Simulation summary

[r2SCAN+rVV10] pristine Ti(0001), surface Ti atom (bonded to H and 9 Ti; level with the adsorbate-free surface's top heavy atom; one of 2 alike) beside the adsorbed product of the step NH3 → NH2* + H* (NH3 dissociates at a bond to H), adsorbed at a surface density of 0.84 × 10¹⁴ per cm² (remark: the product may have lower forms): titanium–hydrogen bond length = 1.97 Å, shortest Ti-Ti bond distance = 2.75 Å, maximum bond distance r_max(Ti–Ti) = 3.00 Å